* Ca2GaIrO6 (P21/c): r²SCAN largest spin moment within a sphere 0.78 μB, best other order less best altermagnet -18 meV per magnetic atom